DFT results

At the GGA-PBE level, a two-dimensional (2D) nanosheet of PdPtTeSeS2 (remark: doubtful: it includes the strain energy of another functional's geometry) shows an enthalpy of mixing from the two-dimensional end members PdPtSe2S2 and PdPtTe2S2 of the same structure type of -0.625 meV atom⁻¹.